Calculated properties

1. Ti2IrPtCu2In2 (P-4m2): r2SCAN quadrupole coupling size (Ir) 21.4 MHz, highest NQR line (Ir) 10.7 MHz, field gradient Vzz (Pt) -1.08 ×10²¹ V/m², field gradient's asymmetry (Pt) 0.00
2. Ca3CuIrO6 (C2/c): r2SCAN quadrupole coupling size (Ir) 535 MHz, highest NQR line (Ir) 278 MHz
3. Cu2AuGeS4 (I-42m): r2SCAN quadrupole coupling size (Au) 108 MHz, highest NQR line (Au) 53.8 MHz
4. BaIr2In3 (Cmcm): r2SCAN quadrupole coupling size (Ir) 362 MHz, highest NQR line (Ir) 181 MHz
5. SrCa2P (R-3m): r2SCAN+rVV10 quadrupole coupling size (Ca) 0.799 MHz, highest NQR line (Ca) 0.171 MHz
6. Sc3Ir2Sn3 (P-62m): r2SCAN quadrupole coupling size (Ir) 333 MHz, highest NQR line (Ir) 166 MHz
7. Ti3CoAu (Cmcm): r2SCAN quadrupole coupling size (Au) 191 MHz, highest NQR line (Au) 96.6 MHz
8. ScIrSi (Pnma): r2SCAN quadrupole coupling size (Ir) 323 MHz, highest NQR line (Ir) 169 MHz
9. Na2HgIn2Br6 (C2/m): r2SCAN+rVV10 quadrupole coupling size (Hg) 37.5 MHz, highest NQR line (Hg) 21.2 MHz
10. CsOsIrP2 (I-4m2): r2SCAN quadrupole coupling size (Os) 370 MHz, highest NQR line (Os) 185 MHz, field gradient Vzz (Ir) 24.3 ×10²¹ V/m², field gradient's asymmetry (Ir) 0.00, quadrupole coupling size (Ir) 480 MHz, highest NQR line (Ir) 240 MHz
11. La2AuGa12 (P4/nbm): r2SCAN quadrupole coupling size (Au) 85.7 MHz, highest NQR line (Au) 42.9 MHz
12. La5In2Bi (I4/mcm): r2SCAN quadrupole coupling size (Bi) 181 MHz, highest NQR line (Bi) 30.2 MHz
13. BaSr2Au (R-3m): r2SCAN quadrupole coupling size (Sr) 4.48 MHz, highest NQR line (Sr) 0.747 MHz, field gradient Vzz (Au) 2.43 ×10²¹ V/m², field gradient's asymmetry (Au) 0.00, quadrupole coupling size (Au) 32.1 MHz, highest NQR line (Au) 16.1 MHz
14. NbAuB (Cmcm): r2SCAN quadrupole coupling size (Au) 39.7 MHz, highest NQR line (Au) 20.4 MHz, field gradient Vzz (B) 0.50 ×10²¹ V/m², field gradient's asymmetry (B) 0.43, quadrupole coupling size (B) 0.487 MHz, highest NQR line (B) 0.251 MHz
15. La3CoGa2 (C2/c): r2SCAN quadrupole coupling size (Ga) 17.0 MHz, highest NQR line (Ga) 8.97 MHz
16. Mg2IrH5 (I4mm): r2SCAN quadrupole coupling size (Ir) 96.8 MHz, highest NQR line (Ir) 48.4 MHz
17. Mg2Ir2PdZn5 (P4/mbm): r2SCAN quadrupole coupling size (Ir) 185 MHz, highest NQR line (Ir) 95.3 MHz
18. Na2HgF6 (Pnnm): r2SCAN quadrupole coupling size (Hg) 48.6 MHz, highest NQR line (Hg) 28.0 MHz
19. Tl3BiSb2Te6 (C2/m): r2SCAN+rVV10 quadrupole coupling size (Sb) 9.35 MHz, highest NQR line (Sb) 2.80 MHz
20. SrIr4Zn8 (I4/mmm): r2SCAN quadrupole coupling size (Ir) 637 MHz, highest NQR line (Ir) 321 MHz
21. VNiRhIr (Pmmm): r2SCAN quadrupole coupling size (Ir) 216 MHz, highest NQR line (Ir) 112 MHz
22. NaHgBr3 (P-1): r2SCAN+rVV10 quadrupole coupling size (Hg) 295 MHz, highest NQR line (Hg) 153 MHz
23. Ni2IrPd (Pmmm): r2SCAN quadrupole coupling size (Ir) 144 MHz, highest NQR line (Ir) 72.0 MHz, field gradient's asymmetry (Pd) 0.37
24. TiIrZn (P-3m1): r2SCAN quadrupole coupling size (Ir) 104 MHz, highest NQR line (Ir) 51.9 MHz
25. Co7Ni2Ir (C2/m): r2SCAN quadrupole coupling size (Ir) 182 MHz, highest NQR line (Ir) 93.7 MHz
26. K6OBr3 (R-3c): r2SCAN+rVV10 quadrupole coupling size (O) 0.114 MHz, highest NQR line (O) 0.034 MHz, field gradient Vzz (Br) -0.85 ×10²¹ V/m², field gradient's asymmetry (Br) 0.53, quadrupole coupling size (Br) 6.36 MHz, highest NQR line (Br) 3.33 MHz
27. Gd2Au2Sn (P4/mbm): r2SCAN quadrupole coupling size (Au) 185 MHz, highest NQR line (Au) 107 MHz
28. SrIrPdGaSn (P4/nmm): r2SCAN quadrupole coupling size (Ir) 161 MHz, highest NQR line (Ir) 80.7 MHz
29. CaAu2Zn4 (P4_2/mnm): r2SCAN quadrupole coupling size (Au) 419 MHz, highest NQR line (Au) 210 MHz
30. Ca2AuBi (P4/mmm): r2SCAN+rVV10 quadrupole coupling size (Au) 163 MHz, highest NQR line (Au) 81.3 MHz
31. YbOsB2 (Pnma): r2SCAN quadrupole coupling size (B) 0.424 MHz
32. Na2Au2Zn (Immm): r2SCAN quadrupole coupling size (Au) 451 MHz, highest NQR line (Au) 242 MHz